With DFT-LDA, we obtain for MgZnF4 in P-42_1m (remark: doubtful) a direction-averaged hole mass m_h (harmonic mean) of 4.891 m_0.

Calculations on alpha-cesium fluorosulfinate ((001) plane strained biaxially by -2%) with WC yield a direction-averaged hole mass m_h (harmonic mean) of 9.335 m_0.

With PBE+D3(BJ), we obtain for Al5PAs2Sb2 in Cm (-1.2% [001] uniaxial strain) a direction-averaged hole mass m_h (harmonic mean) of 0.334 m_0.

Calculations on Al2PAs in R3m with DFT-LDA yield a direction-averaged hole mass m_h (harmonic mean) of 0.280 m_0, a Hill-averaged shear modulus G_H of 44.08 GPa, a polycrystalline Young's modulus (Hill) of 112.3 GPa, an elastic tensor component C11 of 150.2 GPa and an elastic tensor component C12 of 53.74 GPa.

With DFT-LDA, we obtain for SnMgS2 in P4mm a direction-averaged hole mass m_h (harmonic mean) of 0.711 m_0.

With DFT-LDA, we obtain for Zr2GeSiO8 in P-4m2 (under biaxial strain of +3% in the (100) plane, other dimensions fixed) (remark: doubtful) a direction-averaged hole mass m_h (harmonic mean) of 2.381 m_0.

Calculations on Ba2SnTiO6 in Amm2 with GGA-PBE (remark: doubtful) yield a direction-averaged hole mass m_h (harmonic mean) of 1.095 m_0.

Calculations on hafnium zirconate (HfZrO4) in Pc ((001) plane strained biaxially by -1.6%) with GGA-PBE yield a direction-averaged hole mass m_h (harmonic mean) of 2.069 m_0, an E_strain of 8.237 meV per atom and an average in-plane stress (σ_xx + σ_yy)/2 (tensile > 0) of -6.806 GPa.